Computed values

Formula; Space group; Method; Energy of mixing from RbMgBi and KMgBi in the P4/nmm structure [meV/atom]
Bi4Mg4RbK3; I4mm; SCAN; 1.645